DFT results

DFT-PBEsol predicts that the (110) face of intermetallic LaZrPd₂ [P4/mmm] (film thickness 4.7 Å) has a work function Φ of 2.93 eV.
vdW-DF-cx predicts that Pb-site Bi in pyrite-type lead(IV) oxide (substituted fraction x = 1/16) (remark: doubtful: it includes the strain energy of another functional's geometry) has a substitutional energy of -0.83 eV.
DFT-PBEsol gives a neutral Cu interstitial defect in manganese indium tin oxide (MnIn₂SnO₆) [R3̄] (30-atom supercell) (remark: not the ground state) a density of states within about 0.4 eV of the Fermi energy of 0.085 states/eV per atom, a spin polarization near the Fermi level of 10.39 %, a net spin magnetic moment per cell of 14.87 μ_B and a maximum site-projected spin moment of 4.248 μ_B.
optPBE-vdW predicts that TiIr2Ga [I4/mmm] has a density of states within about 0.2 eV of the Fermi energy of 0.258 states/eV per atom and a mean Fermi velocity ⟨v_F⟩ of 7.142 10⁵ m/s.
rVV10 gives the (110) face of intermetallic UAu₂Al₂ [Cmme] (film thickness 4.3 Å) (remark: not the ground state; doubtful: differences from other cells or methods may come from unequal k-meshes, smearings or other settings) a maximum site-projected spin moment of 2.463 μ_B.
r2SCAN+SOC predicts that the (0001) surface of Nb3W [R-3m] (4.6 Å film) has a work function Φ of 3.54 eV.
DFT (r2SCAN) predicts that intermetallic Nb₅W [Cmmm] has a length of lattice vector a of 4.621 Å, a unit-cell parameter b of 14.01 Å and a unit-cell edge length c of 3.264 Å.
r2SCAN+rVV10 predicts that Co substituting for Rh in RhPtGe2 [Pmn21] (1 in 8) has a density of states within about 0.4 eV of the Fermi energy of 0.222 states/eV per atom.
N12 gives Ge substituting for N (site 6 of 8) in ZnN6 [C2] (1 in 48) a net spin magnetic moment per cell of 1.001 μ_B and a maximum site-projected spin moment of 0.332 μ_B.
rev-vdW-DF2 predicts that Sr-site Sc in strontium peroxide [Cmcm] (substituted fraction x = 1/16) has a net spin magnetic moment per cell of 1 μ_B and a maximum site-projected spin moment of 0.508 μ_B.
DFT (r2SCAN) predicts that the (112̄0) face of Gd₂CCl [R3̄m] (film thickness 7.3 Å) has a surface energy σ of 1.12 J/m^2.
r2SCAN+SOC predicts that Ag substituting for Pd (next to 8 Pd and 4 Te) in Pd5Au2Te [C2/m] (1 in 20) has a density of states within about 0.4 eV of the Fermi energy of 0.545 states/eV per atom.